{"compound": "orthorhombic Sb2Se3", "space_group": "Pnma", "system": "interstitial O", "method": "HSE06", "distance from the O atom to its nearest neighbour, Se (charge +2) [Å]": 1.81, "distance from the O atom to its nearest neighbour, Se (charge 0) [Å]": 1.79, "distance from the O atom to its nearest neighbour, Sb (charge -2) [Å]": 2.08}